- Ca2Pt3Ag (R-3m), at the lattice parameters of Ca2Pt3Cu: DFT-r2SCAN ab-plane electron-phonon resistivity at 300 K 19.97 μΩ cm, 300 K lattice-scattering resistivity along c 21.55 μΩ cm, electron-phonon coupling parameter 0.336, conduction-electron mean free path at 300 K 7.785 nm
- Ba2AuIn3 (Cm), +1.5% equibiaxial strain in (001): DFT-PBEsol average volume per atom 30.1 A^3/atom
- ordered AlP0.6Sb0.4 (R3m), under biaxial strain of -4.5% in the (10-10) plane, other dimensions fixed: DFT-r2SCAN strain-induced change in total energy 58.53 meV/atom, mean in-plane stress σ_∥ (positive = tensile) -9.342 GPa
- Al3NP2 (Imm2), at 20 GPa: DFT-HSE06 computed bandgap 0.52 eV
- Ag2HgGeSSe3 (Cm): PET-OMAD-S (machine-learned potential) average volume per atom 24.9 A^3/atom
- LaYV2O8 (I-4), -1% biaxial strain in the (100) plane: DFT-PBEsol average volume per atom 12.3 A^3/atom
- AuAl3P4 (P3m1): DFT-r2SCAN electronic DOS in a window of about ±0.2 eV centered on the Fermi energy 0.280 states/eV per atom
- CsRb2Au3Bi2 (R-3m): DFT (LDA) (remark: doubtful) m_h* (harmonic average over directions) 0.347 mₑ
- Ta2Pb (I4/mmm), under biaxial strain of -3.6% in the (110) plane, other dimensions fixed: DFT-r2SCAN (remark: without LO-TO splitting) ω_max(Γ) 187 cm^-1
- CrMo (Fd-3m), at the lattice parameters of VMo: OFR2 net spin moment 0.00 μB per atom
- KTlSn2Br6 (R3): DFT-HSE06 formation enthalpy -1.11 eV per atom
- ZrTiNbN3 (Imm2): DFT-HSE06 computed bandgap 0.00 eV
- chalcopyrite ZnSiP2 (I-42d), +0.8% uniaxial strain along [100]: DFT-PBEsol lowest zone-centre optic mode frequency (negative when imaginary) 101.2 cm^-1, Tr(κ_L)/3 at 300 K 25.98 W/mK, in-plane (⊥ c) lattice thermal conductivity at 300 K 25.31 W/mK, lattice thermal conductivity κ_L along c at 300 K 27.33 W/mK, average κ_L at 300 K (isotopically pure) 26.91 W/mK
- YLu5WO12 (P1): DFT-PBEsol (remark: doubtful) electron band mass 2.89 mₑ
- ZrTiPt (P4/nmm): DFT-r2SCAN (remark: without LO-TO splitting) ω_max(Γ) 302 cm^-1
- ordered CdS0.25Se0.75 (Pm): Stillinger-Weber (force field) average volume per atom 27.0 A^3/atom